crystal, system, theory, remark, result
gas-phase reaction SiCl(CH3)3 + HOSiH2OSiH2OH → Si(CH3)3(OSiH2OSiH2OH) + HCl, second reactant: a molecular model of a pair of neighbouring silanols; surface modeled: silica, ωB97X-D3(BJ), -, length of the reacting Si–Cl bond in the first reactant 2.08 Å; MBO of the reacting Si–Cl bond in reactant 1 1.09; atomic charge of Si in the first reactant from Hirshfeld population analysis 0.39 e; H-O distance (shorter reacting bond in the second reactant) 0.96 Å; H-O Mayer bond order (shorter reacting bond in the second reactant) 0.94; H-O distance (longer reacting bond in the second reactant) 0.97 Å
the transition state of the gas-phase ligand exchange WCl5 + SiH3N(CH3)2 → W(N(CH3)2)Cl4 + SiH3Cl, doublet path, ωB97X-D3(BJ), -, length of the forming Si–Cl bond 2.25 Å; Mayer bond order of the forming Si-Cl bond 0.72
TS for the homogeneous vapor-phase exchange of ligands that converts Al(CH3)2Cl and Si2H6 into AlH(CH3)2 and SiH3SiH2Cl, singlet-state reaction, ωB97X-D3(BJ), -, length of the forming Si–Cl bond 2.33 Å; Mayer bond order of the forming Si-Cl bond 0.64
aqueous SiH2(SiH3)-Cl, before any attack on the bond shown by the dash, B3LYP-D4/C-PCM, -, Si–Cl(leaving group) distance 2.106 Å
transition state for the oxidative addition reaction RhCl(PF3) + SiH2Cl2 → Rh(SiH2Cl)Cl2(PF3) in the gas phase, on the triplet potential energy surface, ωB97X-D3(BJ), -, length of the Si-Cl bond being cleaved 2.30 Å; bond order (Mayer) of the Si–Cl bond undergoing cleavage 0.66; length of the forming Rh–Si bond 2.51 Å; Mayer bond order of the forming Rh-Si bond 0.52; length of the forming Rh–Cl bond 2.36 Å; Mayer bond order of the forming Rh-Cl bond 0.63
the transition state of the gas-phase ligand exchange ScCl3 + SiH2Cl2 → ScHCl2 + SiHCl3, "singlet path, step 1 of 2", ωB97X-D3(BJ), -, d(Si–Cl) for the bond formed by the reaction 2.32 Å; Mayer bond order of the new Si–Cl bond made by the reaction 0.69
gas-phase silylation TS for BCl3 + Si2Cl6 → BCl2SiCl3 + SiCl4, singlet-state reaction, ωB97X-D3(BJ), -, length of the forming Si–Cl bond 2.56 Å; Mayer bond order of the forming Si-Cl bond 0.35
intermediate in the aqueous cleavage of the Si-Cl bond of Si(SiH3)3-Cl (a cluster model of silicon after a halogen's etch) by HF, "3 further explicit waters, etchant at 1 mol/L, associative path; at this point: adduct", B3LYP-D4/C-PCM, -, Si–Cl(leaving group) distance 2.634 Å; new Si–F bond length 1.767 Å; angle between the newly formed bond and the leaving-group bond 180 degrees
gaseous SiClI2, name: chlorodiiodosilyl radical, ωB97X-D3(BJ), -, Si-Cl internuclear distance 2.046 Å; r(Si-I) (center to ligand) 2.412 Å; Cl-Si-I bond angle 109 degrees; angle I-Si-I 111 degrees
gaseous SiCl2(NMe2)2⁻, "doublet, anion of: dichlorobis(dimethylamino)silane", ωB97X-D3(BJ), the ion is at best metastable, r(Si-Cl) (center to ligand) 2.335 Å; r(Si-N) (center to ligand) 1.749 Å; angle Cl-Si-Cl 154 degrees; smallest Cl–Si–N valence angle 97 degrees; widest Cl–Si–N angle 99 degrees; angle N-Si-N 104 degrees
reactant complex of the gas-phase oxidative addition RhCp + SiH2Cl2 → Rh(SiH2Cl)CpCl, triplet electronic state, ωB97X-D3(BJ), -, Si-Cl internuclear distance for the bond broken in going from reactants to products 2.08 Å; Si-Cl MBO (bond broken on reaction) 1.08; d(Rh–Si) for the bond formed by the reaction 2.29 Å; Mayer bond order of the new Rh–Si bond made by the reaction 0.84; d(Rh–Cl) for the bond formed by the reaction 3.39 Å; Mayer bond order of the new Rh–Cl bond made by the reaction 0.06
gaseous SiCl2Br2⁺, "doublet, cation of: dibromodichlorosilane", ωB97X-D3(BJ), -, r(Si-Cl) (center to ligand) 1.967 Å; r(Si-Br) (center to ligand) 2.235 Å; angle Br-Si-Br 81 degrees; smallest Br–Si–Cl valence angle 113 degrees; widest Br–Si–Cl angle 114 degrees; angle Cl-Si-Cl 117 degrees
the intermediate in the aqueous cleavage of the Si-Cl bond of SiCl(OH)2-Cl by HF, "3 further explicit waters, etchant at 1 mol/L, associative path; at this point: adduct", B3LYP-D4/C-PCM, -, Si–Cl(leaving group) distance 2.095 Å; new Si–F bond length 1.654 Å; angle between the newly formed bond and the leaving-group bond 94 degrees
the transition state of the gas-phase ligand exchange WOCl4 + Si2H6 → WH(O)Cl3 + SiH3SiH2Cl, singlet path, ωB97X-D3(BJ), -, length of the forming Si–Cl bond 2.46 Å; Mayer bond order of the forming Si-Cl bond 0.51
TS for the homogeneous vapor-phase exchange of ligands that converts SiCl4 and AlH3 into SiHCl3 and AlH2Cl, "spin multiplicity 1, reaction step 2/2", ωB97X-D3(BJ), -, Si-Cl internuclear distance for the bond broken in going from reactants to products 2.36 Å; Si-Cl MBO (bond broken on reaction) 0.62; Al-H internuclear distance for the bond broken in going from reactants to products 1.72 Å; Al-H MBO (bond broken on reaction) 0.36; d(Si–H) for the bond formed by the reaction 1.59 Å; Mayer bond order of the new Si–H bond made by the reaction 0.57
the transition state of the gas-phase silylation AlCl3 + Si2H6 → Al(SiH3)Cl2 + SiH3Cl, singlet path, ωB97X-D3(BJ), -, length of the forming Si–Cl bond 2.43 Å; Mayer bond order of the forming Si-Cl bond 0.58
the transition state of the gas-phase reaction SiCl(CH3)3 + Si(NH2)4 → Si(CH3)3(NHSi(NH2)3) + HCl, "singlet path, step 1 of 2; second reactant: a molecular model of an amino group; surface modeled: silicon nitride", ωB97X-D3(BJ), -, Si-Cl internuclear distance for the bond broken in going from reactants to products 2.32 Å; Si-Cl MBO (bond broken on reaction) 0.73; H-N internuclear distance for the bond broken in going from reactants to products 1.02 Å; H-N MBO (bond broken on reaction) 0.91; d(Si–N) for the bond formed by the reaction 2.07 Å; Mayer bond order of the new Si–N bond made by the reaction 0.61
TS for the homogeneous vapor-phase exchange of ligands that converts MoCl5 and Si2H6 into MoHCl4 and SiH3SiH2Cl, on the S = 1/2 spin surface, ωB97X-D3(BJ), -, length of the forming Si–Cl bond 2.49 Å; Mayer bond order of the forming Si-Cl bond 0.45
post-reaction complex of the ligand exchange RhCl(CO)2 + Si2H6 → RhH(CO)2 + SiH3SiH2Cl in the gas phase, singlet state, ωB97X-D3(BJ), -, d(Si–Cl) for the bond formed by the reaction 2.08 Å; Mayer bond order of the new Si–Cl bond made by the reaction 1.06
transition state in the aqueous cleavage of the Si-Cl bond of SiCl(OH)2-Cl by OH⁻, "3 further explicit waters, etchant at 1 mol/L, direct path with no adduct; at this point: Si-O forms, Si-Cl breaks and 3 H transfers", B3LYP-D4/C-PCM, -, Si–Cl(leaving group) distance 2.246 Å; imag. freq. (abs. value) 168 cm⁻¹; length of the forming Si–O bond 2.228 Å; entering group–reaction centre–leaving group angle 172 degrees
gas-phase silylation TS for ScCl3 + Si2H6 → Sc(SiH3)Cl2 + SiH3Cl, singlet-state reaction, ωB97X-D3(BJ), -, length of the forming Si–Cl bond 2.25 Å; Mayer bond order of the forming Si-Cl bond 0.72
encounter complex for gas-phase conversion of HfCl4 and SiH(CH3)3 into HfHCl3 and SiCl(CH3)3 by ligand exchange, singlet state, ωB97X-D3(BJ), -, d(Si–Cl) for the bond formed by the reaction 3.66 Å; Mayer bond order of the new Si–Cl bond made by the reaction 0.00
encounter complex for gas-phase conversion of MoCl4 and SiH2I2 into MoCl3I and SiH2ClI by ligand exchange, triplet electronic state, ωB97X-D3(BJ), -, d(Si–Cl) for the bond formed by the reaction 3.38 Å; Mayer bond order of the new Si–Cl bond made by the reaction 0.05
transition state of the gas-phase oxidative addition RhCp + SiH2Cl2 → Rh(SiH2Cl)CpCl, "spin multiplicity 1, reaction step 2/2", ωB97X-D3(BJ), -, Si-Cl internuclear distance for the bond broken in going from reactants to products 2.35 Å; Si-Cl MBO (bond broken on reaction) 0.60; d(Rh–Si) for the bond formed by the reaction 2.25 Å; Mayer bond order of the new Rh–Si bond made by the reaction 0.79; d(Rh–Cl) for the bond formed by the reaction 2.39 Å; Mayer bond order of the new Rh–Cl bond made by the reaction 0.53
the gas-phase reaction SiCl3(CH2CH2CH3) + cyclo[OSiH2OSiH2] → SiCl2(CH2CH2CH3)(OSiH2OSiH2Cl), second reactant: a molecular model of a siloxane ring of two Si; surface modeled: silica, ωB97X-D3(BJ), -, length of the reacting Si–Cl bond in the first reactant 2.04 Å; MBO of the reacting Si–Cl bond in reactant 1 1.20; atomic charge of Si in the first reactant from Hirshfeld population analysis 0.36 e; length of the silicon–oxygen bond that reacts in the second reactant 1.68 Å; Si–O Mayer bond order in the second reactant (reacting bond) 1.06; Hirshfeld partial charge on Si at the reaction site of the second reactant 0.5 e
gaseous SiCl(NH2)3⁺, "doublet, cation of: triaminochlorosilane", ωB97X-D3(BJ), -, Si-Cl internuclear distance 1.999 Å; minimum center–ligand bond length r(Si–N) 1.667 Å; maximum Si–N distance (central atom to ligand) 1.741 Å; smallest Cl–Si–N valence angle 108 degrees; widest Cl–Si–N angle 123 degrees; smallest N–Si–N bond angle 93 degrees
the gas-phase ligand exchange SiCl(CH3)3 + BH3 → SiH(CH3)3 + BH2Cl, -, ωB97X-D3(BJ), -, length of the reacting Si–Cl bond in the first reactant 2.08 Å; MBO of the reacting Si–Cl bond in reactant 1 1.09; atomic charge of Si in the first reactant from Hirshfeld population analysis 0.39 e; length of the boron–hydrogen bond that reacts in the second reactant 1.20 Å; B–H Mayer bond order in the second reactant (reacting bond) 0.98; Hirshfeld partial charge on the B atom of the second reactant 0.18 e
gaseous SiCl(NH3)⁻, "triplet, in loosely held pieces, anion of: amminechlorosilicon", ωB97X-D3(BJ), -, Si-Cl internuclear distance 2.235 Å; Si-N internuclear distance 3.786 Å
gas-phase reaction SiCl(CH3)3 + cyclo[OSiH2OSiH2OSiH2OSiH2] → Si(CH3)3(OSiH2OSiH2OSiH2OSiH2Cl), second reactant: a molecular model of a siloxane ring of four Si; surface modeled: silica, ωB97X-D3(BJ), -, Si···Cl distance for the cleaved bond in the product 5.09 Å; residual Si···Cl Mayer bond order in the product after cleavage of that bond 0.00; new Si–O bond length in the product 1.67 Å; Si–O Mayer bond order in the product (new bond) 1.01; new Si–Cl bond length in the product 2.06 Å; Si–Cl Mayer bond order in the product (new bond) 1.11
second transition state in the aqueous cleavage of the Si-Cl bond of Si(OSiH3)2(OH)-Cl (a cluster model of SiO2 with leftover Cl) by HF, "3 further explicit waters, etchant at 1 mol/L, associative path; at this point: Si-Cl breaks", B3LYP-D4/C-PCM, -, Si–Cl(leaving group) distance 2.600 Å; imag. freq. (abs. value) 42 cm⁻¹
intermediate in the aqueous cleavage of the Si-Cl bond of SiCl(OH)2-Cl by water (helped by HF), "3 further explicit waters, etchant at 1 mol/L, associative path; at this point: adduct", B3LYP-D4/C-PCM, -, Si–Cl(leaving group) distance 2.309 Å
the second transition state in the aqueous cleavage of the Si-Cl bond of Si(OH)3-Cl by acid hydrolysis with H3O⁺, "3 further explicit waters, etchant at 1 mol/L, associative path; at this point: Si-Cl breaks and H transfer", B3LYP-D4/C-PCM, -, Si–Cl(leaving group) distance 2.533 Å; imag. freq. (abs. value) 387 cm⁻¹